{"formula": "HgPbP14", "sg": "Pnma", "case": "O on P's site, site 8d at 0.14 0.05 0.14, in the growth that favours it most", "xc": "r2SCAN with HSE06 band edges", "formation energy at the VBM for charge state +1 [eV]": 0.51, "formation energy at the VBM for charge state 0 [eV]": 2.43, "formation energy at the VBM for charge state -1 [eV]": 3.48}